Simulation summary

When the gas-phase dissociation THF → C4H7O (SMILES [CH]1CCCO1) + H (parent molecule: tetrahydrofuran) is calculated with CCSD(T)//ωB97X-D3(BJ) (remark: not checked against measurements), the bond dissociation energy at 0 K is 3.96 eV. When the Zn_Cu-N_i pair in Cu [Fm-3m] (108-site supercell, 4.02 Å apart, sharing 1 host neighbour, N beside 6 Cu) is calculated with DFT-r2SCAN, the shortest N-Cu interatomic distance is 1.91 Å. We ran r2SCAN + Kubo-Greenwood on PBEsol geometries on Al randomly substituted for Zr in ZrN [Fm-3m] (12.0 per 100 lattice sites, or 24% of the Zr sites, atoms at rest, averaged over directions) (remark: not checked against measurements) and found that its residual (zero-temperature) resistivity is 77.1 micro-ohm cm and its residual resistivity per unit defect concentration is 6.4 μΩ cm per % of sites. When polar orthorhombic (Pca21) ZrO2 with Ba on 3.12% of the cation sites and compensating vacancies on 1.56% of the O sites (clamped to the polar phase's (111) plane at -2% biaxial strain, in its own lowest orientation, one quasi-random Zr31BaO63 cell) is calculated with r2SCAN+rVV10, the effective number of nearest neighbors of Ba is 6.9, the average length of bonds to Ba is 2.585 Å, the effective number of nearest neighbors of Zr is 6.6, the average length of bonds to Zr is 2.130 Å, the effective number of nearest neighbors of O is 3.3 and the average length of bonds to O is 2.130 Å. When the reaction N-H* + Si2Cl6 → N-Si(SiCl3)Cl2* + HCl (first ligand exchange; SiCl3 = trichlorosilyl) on beta-Si3N4 (0001) surface, 6.0 NH2/nm² + 6.0 NH/nm² (1.50 nm² cell) is calculated with transition-state theory on rev-vdW-DF2//r2SCAN+rVV10 (remark: r2SCAN+rVV10 missed its lab check on barriers), the log10 of the rate constant in s⁻¹ from the adsorbed state at 300 °C is 8.2 and the log10 of the rate constant in s⁻¹ from the adsorbed state at 400 °C is 9.0. When the gas-phase dissociative ionization e⁻ + dmbd → CH3C(CH2)C(CH)CH3⁺ (rearranged) + H + 2 e⁻ (parent molecule: 2,3-dimethyl-1,3-butadiene) is calculated with ωB97M-V//ωB97X-D3(BJ), the Eth (thermochemical, 0 K) is 10.82 eV. We ran ωB97X-D3(BJ) on gaseous GaCl3(NH3)⁻ (doublet, in loosely held pieces, anion of: amminetrichlorogallium) and found that its Hirshfeld charge q(Ga) is 0.16 e, its Hirshfeld (stockholder) charge of each Cl atom is -0.36 e, its Hirshfeld spin density on Ga is 0.69 and its Hirshfeld spin population on each Cl atom is 0.10. We ran r2SCAN on r2SCAN+rVV10 geometries on organosilica glass (SiCOH) with Si:CH3 = 3:2 (model composition Si27C18O45H54) (over 5 cells of 144 atoms) (remark: the glass is a bond-switching model) and found that its calculated median Γ–Γ gap including band-tail levels is 6.26 eV. When a Zn atom (bonded to 4 O; 3.77 Å from the defect) at an O vacancy (charge 0; the missing O was bonded to 3 In and 1 Ga; nearest metals Ga at 1.6 Å, In at 1.9 Å, In at 2.4 Å, In at 2.4 Å and Ga at 3.5 Å) in amorphous phase of In-Ga-Zn-O with 2:1:2 cation stoichiometry is calculated with HSE06 on r2SCAN geometries (remark: such values missed their lab check; a learned potential made the glass), the C_Q(⁶⁷Zn) is 18.7 MHz. When the gas-phase dissociative electron attachment e⁻ + SnMe2(NH2)2 → SnMe2(NH2) + NH2⁻ is calculated with r2SCAN-D4//ωB97X-D3(BJ) (remark: not checked against measurements), the Eth (thermochemical, 0 K) is 2.41 eV. We ran PBEsol on HSE06 geometries on Mg(C) in C [Fd-3m] (charge +1, spin 3/2, about Td symmetry) (remark: such values missed their lab check; not corrected for spin contamination; values under 150 MHz may be the supercell's) and found that its spin-spin contribution to the zero-field splitting D is 0.00 MHz and its unsigned ZFS E value (electron spin dipolar term only) is 0.00 MHz. We ran rev-vdW-DF2 on C2H2 on unpassivated, bare Ru(0001) (coverage 0.99 per nm², intact) and found that its shortest bond from adsorbate C to surface Ru is 2.15 Å. We ran LC-ωPBE-D3(BJ)/SMD//B3LYP-D4 on the aqueous oxidation of the Ge-Ge bond of GeH(GeH3)F-GeH3 (a cluster model of germanium) by H2O2 (3 further explicit waters, etchant at 1 mol/L, multistep oxidation) (remark: this method missed its lab check; ωB97M-V's barriers for Ge and SiGe are far above those from measured etch rates) and found that its activation free energy at 25 °C (largest rise from the reactants or any earlier minimum) is 154.2 kJ/mol and its log10 of the Eyring rate constant per bond (s⁻¹) at 25 °C and 1 M etchant is -14.2. When a freestanding (100)-oriented tetragonal HfO2 (P42/nmc) thin film with a thickness of 8 cation layers (indexed on a 3.6 × 3.6 × 5.2 Å cell, with 3 H2O taken up on each face per 37 Å² cell) is calculated with one-shot HSE06 on r2SCAN+rVV10 orbitals and geometries (remark: this method missed its lab check; it may have no barrier to the lower form; some molecules are loosely bound and turn easily; sensitive to the arrangement of H; only metastable; the k-mesh can miss a band edge), the bulk-referenced ionization potential (average of the two surfaces) is 7.26 eV. We ran DFT (LDA) on wurtzite GaN doped with 16.7% Sc on the cation sites ((0001) film at +1% biaxial strain, one quasi-random Ga40Sc8N48 cell) (remark: not checked against measurements) and found that its ε⊥(0) relative to c at fixed strain is 10.60 and its static k value along c at fixed strain is 12.35. When SiCl2(ads) → SiCl(ads) + Cl(ads) on Si-terminated C54-phase TiSi2(111) is calculated with rev-vdW-DF2 (remark: this method missed its lab check; the saddle has no imaginary mode on a rigid slab; the surface itself rearranges), the activation energy from the adsorbed reactant is 0.49 eV and the transition-state energy referenced to the vapour-phase reactant is -1.47 eV. When a free-standing brookite TiO2(001) slab with 6 cation layers (indexed on a 9.2 × 5.4 × 5.1 Å cell, with 1 × (O replaced by 2 F) on each face per 50 Å² cell) is calculated with r2SCAN on r2SCAN+rVV10 geometries (remark: not checked against measurements; these methods wrongly put other TiO2 phases below rutile), the energy relative to the bulk rutile (P42/mnm) phase and free HF and H2O at 0 K is 99.7 meV per cation and the E_bulk(parent crystal) − E_bulk(rutile, P42/mnm) is -28.7 meV per cation. When the ligand transfer O* + NbF5 → O-NbF4* + F*, which hands F to a top Zr atom (originally bonded to 6 O) on bare monoclinic ZrO2(-111) (1.33 nm² cell) is calculated with r2SCAN+rVV10, the interatomic F-Zr distance in the activated complex (bond made by the reaction) is 1.97 Å, the interatomic Nb-O distance in the activated complex (bond made by the reaction) is 1.80 Å, the Nb-F separation at the saddle point (bond broken in the reaction) is 2.95 Å and the lower bound for the TS imaginary mode (magnitude) is 62 1/cm. When the initial uptake of dicarbonyl(methylcyclopentadienyl)(nitrosyl)molybdenum with no inhibitor on dimerized Si(100) (2×1) with one Si-H bond on every dimer atom vs. a-SiO2 with [OH] = 4.1 nm⁻² (precursor at 10 Pa) is calculated with transition-state theory on HSE06-D3(BJ)//r2SCAN+rVV10 (no better than guessing on published processes) (remark: r2SCAN+rVV10 missed its lab check on sticking probabilities; first steps on ideal surfaces, not a film's selectivity; one patch of a glass that a learned potential made; the slab has a lower form; this approach missed its lab check on selectivity), the log10 relative uptake rate (H-terminated Si vs. SiO2, 150 °C) is -3.0, the log10 relative uptake rate (H-terminated Si vs. SiO2, 250 °C) is -2.5 and the log10 relative uptake rate (H-terminated Si vs. SiO2, 350 °C) is -2.1. We ran r2SCAN-D4//ωB97X-D3(BJ) on the gas-phase dissociative electron attachment e⁻ + FeCp(NH2) → FeCp + NH2⁻ (remark: not checked against measurements; a ground state's spin is unsure) and found that its Eth (thermochemical, 0 K) is 2.99 eV. When the gas-phase dissociative ionization e⁻ + ZnEt2(AsH3) → ZnEt(AsH3)⁺ + C2H5 + 2 e⁻ is calculated with ωB97M-V//ωB97X-D3(BJ) (remark: not checked against measurements), the Eth (thermochemical, 0 K) is 8.26 eV. When a C atom (in C12H11Mo; bonded to 2 C and Mo, and to 2 Mo of the surface) of reacted Mo(C6H6)2 (split into C12H11Mo (on Mo) and H (on Mo)) on bare Mo(110) (coverage 0.89 per nm²) is calculated with r2SCAN ΔSCF on r2SCAN+rVV10 geometries (remark: not checked against measurements; other products may be lower), the core-level C 1s binding-energy shift (relative to C bonded to H, 2 C and Mo in gaseous Mo(C6H6)2, after adding the adsorbate-free surface's work function) is -1.13 eV, the initial-state part of the C 1s shift (relative to C bonded to H, 2 C and Mo in gaseous Mo(C6H6)2, after adding the adsorbate-free surface's work function) is 1.53 eV and the final-state (screening) part of the C 1s shift (relative to C bonded to H, 2 C and Mo in gaseous Mo(C6H6)2, after adding the adsorbate-free surface's work function) is -2.66 eV. When Mo(CO)6 adsorbed on a full inhibitor layer of (dimethylamino)dimethyl(octyl)silane (bound by SiMe2(nOct)(NMe2) + H* → SiC10H23* + C2H7N; 2.7 per nm²), less one molecule per cell, on amorphous Al2O3 with 7.2 OH/nm² (1.11 nm² cell) is calculated with HSE06-D3(BJ)//r2SCAN+rVV10 (remark: not checked against measurements; one patch of a glass that a learned potential made; the slab has a lower form), the molecular adsorption energy (negative if bound) is -0.62 eV. We ran ωB97M-V/SMD//B3LYP-D4 on the second intermediate in the aqueous cleavage of the Si-N bond of Si(OH)2-NH in the ring Si(OH)2NH(SiH2NH)3 (a cluster model of silicon nitride) by F⁻ (3 further explicit waters, etchant at 1 mol/L, associative path; at this point: adduct) and found that its Si-N Wiberg bond order (bond to the leaving group) is 0.77, its intrinsic atomic orbital partial charge on the central silicon atom is 1.83 e, its leaving N atom charge (IAO) is -1.19 e and its Si-F Wiberg bond order (new bond) is 0.38.